Simulation summary

compound  space group  case  theory  remark  result
ZnGa₂SnN₄  I-42m, tetragonal  temperature: 300  DFT (r2SCAN)  -  κL along c at 300 K (r2SCAN-BTE) 73.01 W/(m·K); lattice thermal conductivity enhancement on isotopic purification at 300 K (r2SCAN) 16.3 %
YMg₃Pd₄GeSb₃  P-43m, cubic  -  r2SCAN+rVV10  -  total magnetic moment per atom 0.0 Bohr magnetons per atom
Hf₂Zr₂Os₂PdPtSb₄ (120) surface  C2, monoclinic  -  DFT (r2SCAN)  may be polar  surface energy per unit area 1.7 J m-2
FeCo₅Ga₄  P4/mmm, tetragonal  -  DFT (r2SCAN)  -  volume per atom 12 Å³/atom
Pd₅Cu₂In₂ (191) surface  Cmcm, orthorhombic  -  DFT (r2SCAN)  -  surface energy per unit area 1.3 J m-2
LiLa2SbS5  Pnma  -  DFT (r2SCAN)  -  formation energy -1.7 eV atom⁻¹
ZnGeTeO₆  P312, trigonal  -  DFT (r2SCAN)  -  r2SCAN Boltzmann-transport lattice thermal conductivity κl along the best-conducting direction at 300 K 8.81 W/(m·K); lattice heat conductivity over linear thermal expansivity (λ_lat/α) at 300 K with the r2SCAN functional 0.86 MW/m
LiLaZnP₂  P3m1, trigonal  temperature: 300  Boltzmann equation in PET-MAD, on a structure that the potential relaxed and DFT didn't  -  Tr(κL)/3 at 300 K (BTE, ML interatomic potential) 4.45 W/(m·K); lattice thermal conductivity along the most conductive direction at 300 K from the Boltzmann transport equation with a machine-learned potential 4.61 W/(m·K); lattice contribution to the thermal conductivity at 300 K, minimized over direction (Boltzmann equation, ML interatomic potential) 4.36 W/(m·K); ratio of κL along the most conductive direction to that along the least conductive at 300 K (Boltzmann transport, ML interatomic potential) 1.06; isotopically pure mean κL at 300 K (MLIP, BTE) 4.51 W/(m·K); mode-averaged relative phonon linewidth ⟨Γ/ω⟩ (MLFF + BTE, 300 K) 2.33 %